Computed values

CsBrF (I4/mmm) | DFT-r2SCAN | formation energy: -1.97 eV per atom
Co5Mn3Te8 (P-4m2) | DFT-r2SCAN | formation energy: -0.20 eV per atom